Q: What does r2SCAN give for Sr$_{2}$PtAl$_{3}$ [P6$_{3}$/mmc, #194]?
A: The electrons per atom (filled shells, Pt 5d) is 9.1, the band centre from the Fermi level (filled shells, Pt 5d) is -3.63 eV, the electrons per atom (filled shells, Al 3p) is 2.6 and the band centre from the Fermi level (filled shells, Al 3p) is -2.55 eV.

Q: What does r2SCAN give for Gd$_{2}$Si$_{2}$O$_{7}$ [P2$_{1}$/c, #14]?
A: The electron density of states mass is 42 m_e, the effective density of conduction states at 300 K is 6.9e+21 per cm³, the distance to the next conduction band of its spin is 0.00 eV, the distance to the conduction bottom of the other spin is 0.11 eV, the hole mass is 5.6 m_e and the hole density of states mass is 4.1 m_e.

Q: What does r2SCAN give for Ti$_{5}$NbAl$_{4}$ [P4/mmm, #123] (remark: elastically unstable)?
A: The density is 4.43 g/cm³.

Task: estimate the r2SCAN result for Cs$_{3}$Sr$_{2}$NpO$_{6}$ [C2/m, #12].
Answer: formation energy -2.59 eV per atom

Task: estimate the r2SCAN shifted to the HSE06 gap result for Ca2LaTaO6 [R-3].
Answer: refractive index at 589 nm (across c) 2.01 and refractive index at 589 nm (along c) 1.99

Task: estimate the r2SCAN result for Sc$_{2}$Mo$_{4}$Ga$_{3}$C$_{3}$ [C2/c, #15].
Answer: formation energy -0.45 eV per atom

Task: estimate the r2SCAN result for Mg$_{2}$TiSn [P4/mmm, #123].
Answer: nearest neighbours (Mg–Mg) 3.01 Å and nearest neighbours (Ti–Sn) 3.01 Å

Q: What does r2SCAN give for La$_{2}$CuZnAs$_{2}$O$_{2}$ [P-4m2, #115]?
A: The field gradient Vzz (La) is 7.13 ×10²¹ V/m², the field gradient's asymmetry (La) is 0.13, the quadrupole coupling size (La) is 35.5 MHz, the highest NQR line (La) is 7.60 MHz, the field gradient Vzz (Cu) is 1.29 ×10²¹ V/m² and the field gradient's asymmetry (Cu) is 0.00.

Q: What does r2SCAN give for Ag$_{3}$PdCl$_{6}$F$_{2}$ [C2/m, #12]?
A: The magnetisation is 0.043 T and the spin polarisation at Fermi level is -35 %.

Q: What does r2SCAN give for YPt8 [I4/mmm]?
A: The mean Bader basin volume (Y) is 11.7 Å³ and the mean Bader basin volume (Pt) is 16.7 Å³.

Q: What does r2SCAN give for ScRhAu$_{4}$ [C2/m, #12]?
A: The mean Bader charge (Sc) is 1.71 e, the mean Bader charge (Rh) is -0.16 e and the mean Bader charge (Au) is -0.39 e.

Task: estimate the r2SCAN+U result for Pb$_{2}$Mn$_{3}$(HPO$_{4}$)$_{2}$(PO$_{4}$)$_{2}$ [P2$_{1}$/c, #14].
Answer: elastic constant (C11) 73.2 GPa, elastic constant (C12) 40.7 GPa, elastic constant (C13) 44.4 GPa, elastic constant (C22) 80.7 GPa, elastic constant (C23) 59.7 GPa and elastic constant (C33) 138 GPa

Task: estimate the r2SCAN+rVV10 result for Ca$_{2}$Sn$_{2}$As$_{3}$ [C2/m, #12].
Answer: states at the Fermi level 0.20 per eV per atom

Task: estimate the r2SCAN result for Mg2GaVO6 [R3].
Answer: shear modulus 36.0 GPa, Young's modulus 96.7 GPa, Poisson ratio 0.34, density 4.42 g/cm³, hydrostatic bulk modulus 98.8 GPa and universal anisotropy index 34

Task: estimate the r2SCAN result for MoPd$_{5}$Cu$_{4}$ [P4/mmm, #123].
Answer: states at the Fermi level per eV per atom of its element (Mo 4d) 1.17, states at the Fermi level per eV per atom of its element (Pd 4d) 0.42 and states at the Fermi level per eV per atom of its element (Cu 3d) 0.22

Task: estimate the r2SCAN result for Hf$_{2}$ZrNi$_{4}$P$_{4}$ [Pm, #6].
Answer: mean Bader charge (Hf) 1.70 e, mean Bader charge (Zr) 1.68 e, mean Bader charge (Ni) -0.13 e and mean Bader charge (P) -1.14 e

Task: estimate the r2SCAN result for La$_{2}$ScPt$_{4}$Zn$_{3}$ [P-4m2, #115].
Answer: width of hyperbolic range 0.00 eV and mean interband ε2 from 800 to 2500 nm 43

Q: What does r2SCAN give for HfZr2N3 [Immm]?
A: The nearest neighbours (Hf–N) is 2.24 Å and the nearest neighbours (Zr–N) is 2.28 Å.

Q: What does r2SCAN give for YZrB$_{4}$ [Immm, #71]?
A: The elastic constant (C11) is 473 GPa, the elastic constant (C12) is 49.2 GPa, the elastic constant (C13) is 95.6 GPa, the elastic constant (C22) is 479 GPa, the elastic constant (C23) is 93.7 GPa and the elastic constant (C33) is 398 GPa.

Task: estimate the HSE06 result for Tl$_{2}$UGeS$_{4}$ [P2/m, #10].
Answer: calculated least direct gap 1.81 eV

Q: What does HSE06 give for SrPd$_{7}$Sn$_{2}$P$_{2}$ [C2/m, #12]?
A: The calculated band gap with spin-orbit coupling is 0.00 eV.

Task: estimate the r2SCAN result for K7(O2)6Cl [R-3].
Answer: energy above hull 42 meV/atom, cohesive energy 3.10 eV/atom and density 2.41 g/cm³

Q: What does r2SCAN give for Ca$_{8}$Mg$_{2}$Sn [Immm, #71]?
A: The mean Bader charge (Ca) is 1.10 e, the mean Bader charge (Mg) is -2.94 e and the mean Bader charge (Sn) is -2.94 e.

Task: estimate the r2SCAN result for Zr$_{5}$Ge$_{2}$Te [I4/mcm, #140].
Answer: reflectance (450 nm) 46 %, reflectance (550 nm) 46 %, reflectance (633 nm) 50 % and reflectance (650 nm) 50 %

Q: What does r2SCAN+U give for Cs$_{2}$SrPu$_{3}$O$_{12}$ [P-1, #2]?
A: The mean Bader basin volume (Cs) is 35.3 Å³, the mean Bader basin volume (Sr) is 17.2 Å³, the mean Bader basin volume (Pu) is 13.6 Å³ and the mean Bader basin volume (O) is 15.3 Å³.

Task: estimate the r2SCAN result for ScCo$_{2}$Al [P4/mmm, #123].
Answer: interband ε2 (3 eV) 14 and interband ε2 (5 eV) 11

Task: estimate the r2SCAN result for BaCa$_{2}$LaIn$_{4}$ [R-3m, #166].
Answer: interband ε2 (0.5 eV) 54, interband ε2 (0.75 eV) 31, interband ε2 (1 eV) 18, interband ε2 (1.25 eV) 19, interband ε2 (1.5 eV) 22 and interband ε2 (2 eV) 20

Q: What does r2SCAN give for Zr$_{3}$Rh$_{5}$Si$_{2}$ [P4/mbm, #127]?
A: The states at the Fermi level is 0.60 per eV per atom.

Q: What does r2SCAN give for Ca$_{2}$IrAl$_{3}$ [R-3m, #166]?
A: The field gradient Vzz (Ca) is 0.74 ×10²¹ V/m², the field gradient's asymmetry (Ca) is 0.00, the quadrupole coupling size (Ca) is 0.726 MHz, the highest NQR line (Ca) is 0.156 MHz, the field gradient Vzz (Al) is -1.95 ×10²¹ V/m² and the field gradient's asymmetry (Al) is 0.03.

Task: estimate the r2SCAN result for Zr$_{3}$Ni$_{2}$AuAl$_{3}$ [P-62m, #189].
Answer: mean interband ε2 from 800 to 2500 nm 37

Q: What does r2SCAN give for YCr$_{2}$Mn$_{10}$ [Cmcm, #63]?
A: The states at the Fermi level is 0.66 per eV per atom.

Q: What does r2SCAN give for Ca6RuN5 [Cmcm] (remark: Some of its fitted couplings may be false, so none of these values can be relied on)?
A: The Neel temperature is 1.7 K, the mean field temperature is 2.6 K, the Curie Weiss temperature is -0.51 K, the magnon bandwidth is 2.5 meV, the fastest magnon speed is 0.74 km/s and the slowest magnon speed is 0.28 km/s.